DFT results

DFT (r2SCAN) gives S<sub>B</sub> in tetragonal Ni<sub>2</sub>B (I4/mcm, tetragonal) (1-in-8 replacement) an average DOS within approximately ±0.4 eV of the Fermi level of 0.566 states/eV per atom.

mBEEF gives neutral Va<sub>Ni</sub> (site 3 of 3) in hexagonal Ni<sub>7</sub>Mo (P-6m2, hexagonal) (24-atom simulation cell) an average DOS within approximately ±0.4 eV of the Fermi level of 1.379 states/eV per atom.